Computed values

With HSE, we obtain for zinc at the tin position paired with antimony at the tin position (ZnSn–SbSn) in cassiterite (stannic oxide) (charge +1, spin 1, about C1 symmetry, nucleus: Sn with 6 O at 2.03 to 2.08 Å, 4.68 Å from the atom with the most spin) (remark: the isotropic part lacks core polarization) a tin-119 hyperfine tensor eigenvalue with the smallest absolute value of 12.3 MHz, a ¹¹⁹Sn hyperfine A-tensor eigenvalue with the second-largest absolute value of 12.6 MHz and a tin-119 hyperfine tensor eigenvalue with the largest absolute value of 13.1 MHz.